Calculated properties

amorphous GeSe, reaction Ge-Se + CH3OH → Ge-OCH3 + H-Se of one molecule with one Ge-Se bond, at one 2.4 Å bond picked as typical, with the attacked Ge bonded to 2 Se and 2 Ge, and the leaving Se to 2 Ge at an angle of 96° to the bond, in the product by r2SCAN+rVV10 (remark: a learned potential made the glass; the search may have missed a lower form) → Ge–Se distance (attacked atom to leaving atom) 3.18 angstrom, distance of the molecule's oxygen atom from the attacked germanium atom 1.83 angstrom, distance between the O of the molecule and the transferred H 4.85 angstrom, leaving Se–transferred H separation 1.48 angstrom